Task: estimate the HSE06 result for ordered Ga0.75Al0.25Bi in No. 215.
Answer: calculated band gap 0.00 eV

Task: estimate the HSE06+D3 result for ilmenite KSbO3.
Answer: calculated band gap 4.91 eV

Q: What does HSE06 give for ordered Hf0.75Zr0.25O2 in No. 1?
A: The calculated band gap is 5.50 eV.

Task: estimate the HSE06 result for UCa3N4 in No. 139.
Answer: calculated band gap 2.50 eV

Q: What does DD-r²SCANH with spin-orbit coupling give for InMg2CuSe4 in No. 121?
A: The calculated band gap is 2.12 eV.

Task: estimate the r2SCAN result for Ir6Sr4O19 in No. 197.
Answer: calculated band gap 0.00 eV

Q: What does HSE06 give for ordered Ga0.2Al0.8Sb in No. 160?
A: The calculated band gap is 1.36 eV.
Experiment gives Ga0.2Al0.8Sb (alloy, F-43m) a band gap of 1.49 eV (300 K, cast ingot, p-type 8.6e17 to 2.8e18 cm-3, optical).

Q: What does DD-r²SCANH with spin-orbit coupling give for ScBiO3 in No. 161?
A: The calculated band gap is 4.36 eV.

Task: estimate the HSE06 result for SnGa4O8 in No. 12.
Answer: calculated band gap 4.11 eV

Task: estimate the r2SCAN result for W2La2O9 in No. 14.
Answer: calculated band gap 3.71 eV

Q: What does HSEsol give for Bi2Ge2Se5 in No. 164?
A: The calculated band gap is 0.74 eV.

Task: estimate the DD-RSH-CAM with spin-orbit coupling result for Tl2HgSiSe4 in I-42m.
Answer: calculated band gap 1.35 eV

Task: estimate the DD-RSH-CAM with spin-orbit coupling result for Mg2Ge2As3P in No. 5.
Answer: calculated band gap 1.87 eV

Task: estimate the DD-r²SCANH result for Al5Sc3O12 in No. 230.
Answer: calculated band gap 7.16 eV

Task: estimate the HSE06 result for Zn3Rb2S4 in No. 72.
Answer: calculated band gap 3.83 eV

Q: What does DD-RSH-CAM with spin-orbit coupling give for TaNaSiO5 in No. 15?
A: The calculated band gap is 7.29 eV.